DFT results

With transition-state theory on PBE0-D3(BJ) on r2SCAN+rVV10 geometries, we obtain for one HCl molecule in hydrogenated amorphous silicon carbonitride (SiCN:H) with 39% H (modelled as Si36N22C28H54) (remark: not checked against measurements; the glass is a bond-switching model; may hold only below about 10^4 Pa; for the intact gas, which may also react with the glass; uncertain by an order of magnitude or more; a real film may be far more permeable; in some cells what the saddle joins is unconfirmed, or the top is approximate, as no saddle converged, or the gas reacts beyond the saddle, or one of the path's saddles is unconfirmed, so the barrier may be too low) a decadic logarithm of the gas permeability coefficient in mol/(m s Pa), low-concentration limit, 25 °C, median of 5 model cells of -26.0. With r2SCAN+rVV10//rev-vdW-DF2, we obtain for solid Ga(C7H9N)Cl2H (C7H9N has SMILES Cc1cncc(C)c1) (molecular crystal, space group P21/c, 4 formula units per primitive cell) (remark: the same calculation in rev-vdW-DF2 missed its lab check on differences between like compounds) a magnitude of the static lattice energy (vibrations neglected) of 124.5 kJ/mol and a ΔH_subl at T = 298 K of 118.1 kJ/mol. Calculations on gaseous PdO(OH)⁻ (triplet, anion of: hydroxooxopalladium) with ωB97M-V//ωB97X-D3(BJ) (remark: the singlet is spin-contaminated, so the true gap is probably about twice this) yield a S–T gap E_singlet − E_triplet (without ZPVE) of 0.35 eV. Calculations on vanadium in an interstitial position in Si (charge +2, spin 3/2, about Td symmetry, nucleus: Si with 4 Si at 2.35 to 2.36 Å, 6.09 Å from the atom with the most spin, mean of 24 alike) with r2SCAN on HSE06 geometries (remark: the isotropic part lacks core polarization) yield a Si-29 contact hyperfine constant of -0.92 MHz and a ²⁹Si dipolar hyperfine coupling T (A∥ = a_iso + 2T) of -0.17 MHz. With optB86b-vdW on r2SCAN geometries, we obtain for vacancy-mediated migration of W in trigonal Ta2N (P-31m) (on Ta's site, paired with a vacancy of Ta, rich limits set by the pure elements or spontaneous vacancies, ignoring other compounds) (remark: the same calculation in r2SCAN missed its lab check; diffusion in real samples may be far faster) a Q with thermal equilibrium vacancies (Ta-rich limit) of 6.11 eV and a Q with thermal equilibrium vacancies (N-rich limit) of 4.56 eV. With ωB97M-V//r2SCAN+rVV10, we obtain for W(CO)6 adsorbed on dehydrated a-SiO2 with strained, exposed Si sites and a free OH density of 1.4 nm⁻² (coverage 0.69 per nm², intact) (remark: the same calculation in r2SCAN+rVV10 missed its lab check; one small patch, and a learned potential made the glass; the surface is metastable, as it has a lower form) an E_ads (negative for stable adsorption) of -0.72 eV. With LAK on r2SCAN geometries, we obtain for an O atom (bonded to 1 In and 2 Ga; 3.58 Å from the defect) at interstitial H (charge +1; as a hydroxyl; nearest metals Zn at 2.4 Å, Ga at 2.5 Å, Ga at 2.5 Å, In at 2.6 Å and In at 3.0 Å) in amorphous InGaZnO4 of low density (5.53 g/cm³) (remark: such values missed their lab check; a learned potential made the glass) a C_Q(¹⁷O) of 5.22 MHz. With RPBE//rev-vdW-DF2, we obtain for the reaction Mo(acac)* + O* → Mo(CH3C(O)CC(CH3)O)* + OH* on Mo(110) (acac: acetylacetonate) (remark: the barrier may be far too high, as the path may not begin at the reactant's lowest pose) an activation energy relative to the separately adsorbed reactants of 1.94 eV.